crystal & space group & functional & result \\
\hline
CsVO5P & P2_12_12_1, orthorhombic & r2SCAN+U & energy above the hull (EAH) 0.0 meV per atom; volumetric mass density 3.53 g cm⁻³ \\
InRbTe2 & I4/mcm, tetragonal & r2SCAN+rVV10 & Bader volume averaged over Rb sites 27.4 Å3; Bader volume averaged over In sites 23.2 Å3; Bader volume averaged over Te sites 46.5 Å3 \\
LaCo4Al & Cmmm & r²SCAN & unsigned quadrupole coupling constant (QCC) of Al 6.88 MHz; highest nuclear quadrupole resonance frequency of aluminum 1.96 MHz \\
C6H8AgN3O2 & P2_1, monoclinic & r2SCAN+rVV10 & band gap pressure coefficient -61.5 meV/GPa; calculated ∂Eg/∂(ln V) 1.16 eV; calculated logarithmic volume derivative of the minimum direct bandgap 1.44 eV; bulk modulus under hydrostatic loading 18.8 GPa \\
HgSiSe2 & I4/mcm & r2SCAN+rVV10 & calculated Eg (with SOC) 0.00 eV \\
NiCo3Y4 & Pmm2, orthorhombic & r²SCAN & d ln M/d ln V 1.38; bulk modulus under hydrostatic loading 68.3 GPa \\
Tl4PbSe3 & P4/ncc & r2SCAN+rVV10 & mn* parallel to the (001) plane 0.28 m_e; c-axis electron effective mass 0.11 m_e \\
InBiGeO5 & C2/c, monoclinic & r²SCAN & electron occupation of the 5p subshell per indium atom 0.7; occupied In 5p band centre relative to the VBM -3.30 eV; electron occupation of the 4s subshell per germanium atom 0.6; occupied Ge 4s band centre relative to the VBM -6.67 eV; electron occupation of the 4p subshell per germanium atom 1.0; occupied Ge 4p band centre relative to the VBM -3.71 eV \\